First-principles data

With DFT (r2SCAN), we obtain for KTaO3 (Pm-3m) (-2.4% biaxial strain in the (001) plane) a strain-induced change in total energy of 26.41 meV atom⁻¹ and an avg. in-plane stress (+ = tension) of -14.26 GPa.
With TPSS, we obtain for SiSn (P-6m2) (-1.6% biaxial strain in the (0001) plane) a strain-induced change in total energy of 6.469 meV atom⁻¹ and an avg. in-plane stress (+ = tension) of -2.400 GPa.